{"formula": "amorphous indium zinc oxide with an atomic In:Zn ratio of 1:2", "case": "O atom (bonded to 2 In and 2 Zn; 2.75 Å from the defect) at interstitial H (charge -1; as H on metal; nearest metals Zn at 1.6 Å, In at 1.8 Å, Zn at 2.3 Å, Zn at 3.3 Å and In at 3.4 Å)", "xc": "HSE06 on r²SCAN geometries", "remark": "such values missed their lab check; a learned potential made the glass; usually not the lowest form at this charge", "NQCC C_Q for ¹⁷O [MHz]": -4.13}
{"formula": "TMS-capped α-cristobalite SiO2(101) (2.4 OTMS/nm², 2.4 OH/nm²)", "case": "etch step (*O)Si(CH3)3 + HF(g) + MeOH(g) → (*O)SiF(CH3)2 + CH3OH(g) + CH4(g) (HF replacing CH3, with MeOH as the proton's relay), 1.63 nm² surface cell", "xc": "transition-state theory on ωB97M-V//r²SCAN+rVV10 with a CCSD(T) cluster correction", "remark": "r2SCAN+rVV10 missed its lab check on barriers", "log10 of the rate constant (s⁻¹) from the adsorbed state at 25 °C": -27.7, "log10 of the rate constant (s⁻¹) from the adsorbed state at 250 °C": -10.7, "log10 of the rate constant (s⁻¹) from the adsorbed state at 600 °C": -1.6}
{"formula": "ferroelectric orthorhombic hafnium(IV) oxide", "case": "complex formed by a fluorine-on-oxygen substitution and a nitrogen-on-oxygen substitution, charge -1, spin 1/2, on the O site with 3 Hf at a mean 2.10 Å and the O site with 4 Hf at a mean 2.18 Å, about C1 symmetry, nucleus: Hf with 6 O at 2.07 to 2.42 Å and 1 F at 2.15 Å, with the most spin", "xc": "HSE06", "remark": "hardly checked against measurements for such a metal; this charge is never the stable one; the electron may be partly the host's own; the orbital term is left out, and may be large; the isotropic part lacks core polarization", "¹⁷⁷Hf Fermi contact hyperfine interaction [MHz]": -9.71, "axial part (A∥ − A_iso)/2 of the ¹⁷⁷Hf hyperfine tensor [MHz]": 6.55}
{"formula": "HfO2 (polar orthorhombic Pca2₁) doped with Y on 6.25% of the cation sublattice and charge-balanced by vacancies on 1.56% of O sites", "case": "biaxially strained (+2%) (001) film, single Hf30Y2O63 SQS, coherent polarization reversal through the tetragonal structure", "xc": "r²SCAN+rVV10", "remark": "not checked against measurements; the tetragonal structure is no minimum here, so the path may pass by others", "ferroelectric switching barrier [meV per formula unit]": 58.3, "energy offset of the reversed-polarization state from the starting state, without dopant migration [meV per formula unit]": 16.0, "P_s = ΔP/2 along the c axis [μC cm⁻²]": 42.2}
{"formula": "polar orthorhombic (Pca21) ZrO2 with Gd on 12.5% of the cation sites and F on 6.25% of the anion sites", "case": "0 GPa, one Zr28Gd4O60F4 quasirandom supercell, spatially uniform +P to −P switching, tetragonal pathway", "xc": "r2SCAN", "remark": "not checked against measurements; the tetragonal structure is distorted", "ferroelectric switching barrier [meV per formula unit]": 43.3, "energy offset of the reversed-polarization state from the starting state, without dopant migration [meV per formula unit]": 20.2, "P_s = ΔP/2 along the c axis [μC cm⁻²]": 45.1}
{"formula": "pristine β-Si3N4(0001)", "case": "C atom (bonded to 3 H and C; 2.6 Å above the adsorbate-free surface's top heavy atom) of intact adsorbed AlEt3, adsorbed at an areal density of 0.67/nm²", "xc": "PBEsol ΔSCF on r²SCAN+rVV10 geometries", "remark": "not checked against measurements; the surface is metastable, as it has a lower form; at best metastable, as a reacted form is lower", "ΔBE(C 1s) vs. C bonded to 3 H and C in AlEt3(g) [eV]": 0.52}
{"formula": "WSi2", "sg": "I4/mmm", "case": "W vacancy", "xc": "PBEsol + transition-state theory with r²SCAN vibrations", "remark": "the same calculation in r2SCAN missed its lab check on diffusion in compounds", "log₁₀ of the defect's own diffusivity parallel to c (cm²/s, not multiplied by defect concentration) at 300 °C": -63.5}
{"formula": "2×1 reconstruction of the clean Ge(001) surface", "case": "reaction Si3H8(g) → Si3H7* + H* (dissociative adsorption) at neighbouring atoms of two dimers in one row (bare Ge and bare Ge), 2.56 nm² surface cell", "xc": "r²SCAN+rVV10", "remark": "this method missed its lab check on barriers", "activation barrier from the adsorbed state [eV]": 0.56, "E_TS − E(separated reactants) [eV]": -0.22, "reverse activation barrier E_a(rev) [eV]": 1.58, "overall reaction barrier, maximum energy rise from any state to a subsequent state [eV]": 0.56}
{"formula": "single N atom on freestanding graphene with a pore formed by removing one C₆ ring and replacing the 6 edge atoms with O", "case": "at the maximum of the minimum-energy path through the sheet", "xc": "HSE06-D3(BJ) on r²SCAN+rVV10 geometries", "remark": "bonds of the sheet break open; the spin state depends on the k-mesh", "net magnetic moment [μB]": 1}
{"formula": "Si(001)–Al2O3 interface", "case": "Si atom (bonded to 4 Si at 2.35 to 2.37 Å; 5.6 Å from the defect's centre; 8.6 Å into the Si from the other interface) at interstitial H (charge -1; 7.4 Å into the Si from the interface) in a stack", "xc": "PBEsol ΔSCF on HSE06 geometries", "remark": "atoms' shifts narrowly missed their lab check; one small model of the interface; the frozen core made Si's shifts 12% too large in test molecules", "Si 2p core-level shift relative to the mean binding energy inside defect-free Si [eV]": -0.28, "initial-state contribution to the Si 2p core-level shift relative to the mean line position inside the defect-free Si [eV]": -0.26, "contribution of final-state effects to ΔE_B(Si 2p), measured from the mean E_B inside the Si without the defect [eV]": -0.02}
{"formula": "gaseous Si(CF3)Cl3", "case": "name: trichloro(trifluoromethyl)silane", "xc": "G0W0@ωB97X-D3(BJ)//ωB97X-D3(BJ)", "ionisation energy of occupied level 7, counted from the highest, degenerate levels grouped [eV]": 15.5, "ionisation energy of occupied level 8, counted from the highest, degenerate levels grouped [eV]": 16.0, "ionisation energy of occupied level 9, counted from the highest, degenerate levels grouped [eV]": 17.1, "ionisation energy of occupied level 10, counted from the highest, degenerate levels grouped [eV]": 17.8}
{"formula": "hydroxylated α-Al2O3(0001), with 15.3 bridging OH per nm²", "case": "O atom (in C2CoO2; bonded to C; one of 2 alike) of the adsorbed product of the step O-H* + CoCp(CO)2 → O-Co(CO)2* + CpH, coverage 0.73 per nm²", "xc": "r²SCAN ΔSCF on r²SCAN+rVV10 geometries", "remark": "its lab check passed, but had no case like this; the product may have lower forms", "initial-state contribution to the O 1s core-level shift relative to the substrate peak [eV]": 3.37}
{"formula": "4H-carborundum", "case": "complex formed by a boron-on-silicon substitution and a beryllium-on-silicon substitution, 4H polytype, charge 0, spin 1/2, on the hexagonal site of Si and the hexagonal site of Si, about C1 symmetry, nucleus: Si with 4 C at 1.86 to 1.90 Å, 1.86 Å from the atom with the most spin", "xc": "PBEsol on HSE06 geometries", "remark": "the cell is far too small for this state", "∫(ρ↑ − ρ↓) dV over the atom's Voronoi cell [electrons]": 0.001}
{"formula": "wurtzite gallium mononitride", "case": "complex formed by an arsenic-on-nitrogen substitution and an iron-on-gallium substitution, charge +2, spin 5/2, about Cs symmetry, nucleus: N with 1 Fe at 1.91 Å and 3 Ga at 1.95 to 1.99 Å, 1.91 Å from the atom with the most spin, mean of 2 alike", "xc": "PBEsol on HSE06 geometries", "remark": "a state with opposed spins is lower; not HSE06's ground state; not a gapped ground state in this method", "a_iso(¹⁴N) [MHz]": 2.80, "nitrogen-14 anisotropic hyperfine parameter (A∥ − a)/2 [MHz]": 0.59, "¹⁴N nuclear quadrupole coupling constant [MHz]": 0.59, "∫(ρ↑ − ρ↓) dV over the atom's Voronoi cell [electrons]": 0.207}
{"formula": "a 4-atom Au cluster on Mo(110), with half a layer of O in threefold hollows (2×1)", "case": "lowest form found, unreacted with the surface", "xc": "PBEsol", "remark": "the same calculation in r2SCAN+rVV10 missed its lab check; a larger cell may hold a lower, longer shape", "energy released per atom when isolated adatoms aggregate into the cluster (positive if exothermic) [eV]": 0.05, "energy required to detach a single atom from the cluster onto the bare surface as an isolated adatom [eV]": -0.41, "energy per atom relative to the bulk metal [eV]": 0.44, "average binding energy per atom of the supported cluster, free-atom reference (positive = bound) [eV]": 3.29, "E_2 + E_2 − E_N (adsorbed clusters, N the total number of atoms) [eV]": -0.27}
{"formula": "cluster of 3 Zn atoms on freestanding single-layer MoS2 with one S vacancy per 16 top-layer S sites", "case": "lowest-energy isomer identified, without surface reaction", "xc": "PBEsol", "remark": "the same calculation in r2SCAN+rVV10 missed its lab check; each separated part has a vacancy of its own", "energy released per atom when isolated adatoms aggregate into the cluster (positive if exothermic) [eV]": -0.06, "energy required to detach a single atom from the cluster onto the bare surface as an isolated adatom [eV]": -0.18}
{"formula": "monoclinic gallium sesquioxide", "case": "complex formed by a zinc-on-gallium substitution and an interstitial lithium atom, charge +2, spin 1, on the Ga site with 4 O at a mean 1.84 Å, about Cs symmetry, nucleus: Ga with 6 O at 1.92 to 2.06 Å, 2.02 Å from the atom with the most spin, mean of 2 alike", "xc": "PBEsol on HSE06 geometries", "remark": "the isotropic part lacks core polarization", "isotropic hyperfine parameter a(⁶⁹Ga) [MHz]": -27.9, "Ga-69 dipolar hyperfine constant A_dip (A∥ = A_iso + 2A_dip) [MHz]": 0.20}
{"formula": "amorphous indium zinc oxide with an atomic In:Zn ratio of 1:5", "case": "O atom (neighbours Zn at 1.84 Å (which has 4 O), Zn at 1.96 Å (4 O), Zn at 2.00 Å (5 O), In at 2.54 Å (5 O)), defect-free quenched configuration #2, spectral broadening 1 eV, measured ZnO peak used as the energy calibration standard", "xc": "LAK with a full core hole on r²SCAN geometries", "remark": "such values missed their lab check; a learned potential made the glass", "oxygen K-edge XAS onset (0.25 Mb cross-section threshold) [eV]": 531.48, "center of gravity of the O K-edge absorption from 528 to 548 eV [eV]": 538.57, "O K-edge XANES peak energy (peak 1 of 4) [eV]": 532.9, "position of the 2nd of 4 oxygen K-edge absorption peaks [eV]": 536.6, "photon energy at the 3rd of 4 O K-edge absorption maxima [eV]": 541.5, "O K-edge NEXAFS peak position (4th of 4) [eV]": 546.8}
{"formula": "zinc-blende cadmium(II) telluride", "case": "germanium-on-cadmium substitution, in the q = 0 charge state", "xc": "r2SCAN", "remark": "such values missed their lab check, which had only other elements", "Te 3d ΔBE (initial state, defective minus perfect crystal, 4-atom average at 2.9 Å from the defect center) [eV]": 0.01, "Cd 3d ΔBE (initial state, defective minus perfect crystal, 3-atom average at 4.6 Å from the defect center) [eV]": 0.01, "Cd 3d ΔBE (initial state, defective minus perfect crystal, 8-atom average at 4.7 Å from the defect center) [eV]": 0.01, "Te 3d ΔBE (initial state, defective minus perfect crystal, 3-atom average at 5.4 Å from the defect center) [eV]": 0.01, "defect-induced change in the 3d binding energy of one tellurium atom 5.5 Å from the center of the defect (initial-state model, relative to the perfect crystal) [eV]": 0.01}
{"formula": "amorphous In2O3", "case": "O atom (bonded to 3 In; 3.00 Å from the defect) at an O vacancy (charge 0; the missing O was bonded to 3 In; nearest metals In at 1.8 Å, In at 2.0 Å, In at 2.6 Å, In at 3.5 Å and In at 3.8 Å)", "xc": "r2SCAN", "remark": "not checked against measurements; a learned potential made the glass; the structure isn't a minimum in HSE06; with the core hole its sign may differ", "initial-state oxygen 1s core-electron binding energy minus its mean value in the film without defects [eV]": -0.07, "initial-state O 1s core-level binding energy shift relative to the same atom in the defect-free structure [eV]": 0.31}
{"formula": "amorphous gallium zinc oxide with an atomic Ga:Zn ratio of 1:2", "case": "O atom (bonded to 1 Ga and 2 Zn at 1.83 to 2.06 Å), defect-free, melt-quenched sample 5", "xc": "r2SCAN", "remark": "such values missed their lab check; a learned potential made the glass", "NQCC C_Q for ¹⁷O [MHz]": 4.09, "quadrupolar asymmetry": 0.40}
{"formula": "aqueous conversion of [Bi(C2HO4)(H2O)6]²⁺ (dodecahedral, singlet, ligand bound by 2 carboxyl O, protonated at carboxyl O) to [Bi(C2HO4)(H2O)7]²⁺ (dodecahedral, singlet, ligand bound by 1 carboxyl O, protonated at carboxyl O)", "case": "balanced by liquid water; ligand, in any protonation state: oxalate", "xc": "ωB97M-V/SMD//B3LYP-D4 with no outer waters", "remark": "not checked against measurements", "standard Gibbs energy change at 25 °C [kJ/mol]": 21.7}
{"formula": "bare AlN(10-10)", "case": "C atom (bonded to 2 F and C, and to N of the surface) of intact adsorbed hexafluorobutadiene, coverage 1.08 per nm²", "xc": "r²SCAN on r²SCAN+rVV10 geometries", "remark": "at best metastable, as a reacted form is lower", "Q_Bader of C (ground state) [e]": 1.49, "Q_Bader of C (final state, incl. core-hole charge) [e]": 0.49, "adsorbate Bader electron gain in the core-hole state (overstates charge transfer)": 0.74}
{"formula": "scandium-doped wurtzite ZnO (12.5% of the cation sites) with 6.25% compensating cation vacancies", "case": "unstressed, disorder represented by a single Zn39Sc6O48 quasirandom cell", "xc": "PBEsol", "remark": "the same calculation in r2SCAN+rVV10 missed its lab check", "basal-plane high-frequency permittivity ε_∞,11, 3 ∥ c": 4.53, "ε_zz^∞ (z ∥ c)": 4.61}